DFT results

We ran LAK on r2SCAN geometries on an O atom (bonded to 1 Ga and 2 Zn at 1.81 to 1.93 Å) in low-density a-InGaZnO₄ model with ρ = 5.53 g·cm⁻³ (defect-free, quenched sample 8) (remark: such values missed their lab check; a learned potential made the glass) and found that its quadrupole coupling C_Q of ¹⁷O is 4.00 MHz.
We ran LAK on r2SCAN geometries on an O atom (bonded to 2 In and 1 Zn at 1.93 to 2.18 Å) in amorphous In-Zn-O with In:Zn = 1:1 (defect-free, quenched sample 1) (remark: such values missed their lab check; a learned potential made the glass) and found that its quadrupole coupling C_Q of ¹⁷O is -5.43 MHz.
When an O atom (bonded to 1 Ga and 2 Zn at 1.84 to 1.94 Å) (the higher in coupling of 2 such) in amorphous oxide with a metal composition of In:Ga:Zn = 1:1:2 (defect-free, quenched sample 6) is calculated with r2SCAN with semicore states (remark: such values missed their lab check; a learned potential made the glass), the quadrupole coupling C_Q of ¹⁷O is 5.45 MHz.
We ran DFT (r2SCAN) on an O atom (bonded to 3 In and 1 Zn at 2.01 to 2.41 Å) in amorphous oxide with a metal composition of In:Ga:Zn = 4:1:1 (defect-free, quenched sample 1) (remark: such values missed their lab check; a learned potential made the glass) and found that its quadrupole coupling C_Q of ¹⁷O is 1.55 MHz and its field-gradient asymmetry η is 0.88.
When an O atom (bonded to 2 In and 1 Ga; 2.99 Å from the defect) at an O vacancy holding two H (charge 0; as two H on metals; the missing O was bonded to 2 Ga and 1 Zn; nearest metals Ga at 1.9 Å, Zn at 1.9 Å, Ga at 2.2 Å, Ga at 2.8 Å and In at 3.6 Å) in amorphous In-Ga-Zn oxide (In:Ga:Zn = 2:1:1) is calculated with LAK on r2SCAN geometries (remark: such values missed their lab check; a learned potential made the glass; includes a lasting rearrangement of the glass), the quadrupole coupling C_Q of ¹⁷O is 4.54 MHz.
When an O atom (bonded to 2 Ga and 1 Zn; 3.75 Å from the defect) at interstitial H (charge -1; as H on metal; nearest metals Zn at 1.9 Å, In at 1.9 Å, In at 2.1 Å, In at 3.2 Å and In at 3.3 Å) in amorphous oxide with a metal composition of In:Ga:Zn = 2:2:1 is calculated with HSE06 on r2SCAN geometries (remark: such values missed their lab check; a learned potential made the glass; usually not the lowest form at this charge), the quadrupole coupling C_Q of ¹⁷O is 6.26 MHz.
We ran HSE06 on r2SCAN geometries on an O atom (bonded to 4 In; to 3 In without the defect; 2.95 Å from the defect) at an O vacancy holding one H (charge +1; as H on metal; the missing O was bonded to 3 In; nearest metals In at 2.2 Å, In at 2.2 Å, In at 2.3 Å, In at 3.8 Å and In at 3.8 Å) in a-In₂O₃ (remark: such values missed their lab check; a learned potential made the glass) and found that its quadrupole coupling C_Q of ¹⁷O is -3.60 MHz.